Calculated properties

formula	system	theory	remark	E$_B$(Al 2p3/2) − E$_B$(substrate Al 2p3/2) [eV]
hydroxylated α-Al$_2$O$_3$(0001) (15.3 bridging OH/nm²)	surface Al atom (bonded to 5 O; 1.4 Å below the adsorbate-free surface's top heavy atom) beside intact adsorbed WOCl4, areal coverage of 0.73 per square nanometer	PBEsol ΔSCF on r2SCAN+rVV10 geometries	its lab check passed, but had no case like this; a bond of the surface opens	0.46
clean AlN(10$\bar{1}$0) slab	surface Al atom (bonded to 3 N, and to Cl of the adsorbate; 0.1 Å below the adsorbate-free surface's top heavy atom) beside intact adsorbed Cl2, areal coverage of 1.08 per square nanometer	PBEsol ΔSCF on r2SCAN+rVV10 geometries	its lab check passed, but had no case like this; at best metastable, as a reacted form is lower	0.78